Simulation summary

β-gallia (C2/m, monoclinic), Nb dopant on a Ga site (NbGa), Ga(oct) site, q = +1, 1 unpaired electron by GGA-PBEsol => distance from Nb to O (the 5th to 6th nearest O) 2.14 Å, stretching force constant between Nb and O (the 5th to 6th nearest O) 4.2 eV/Å²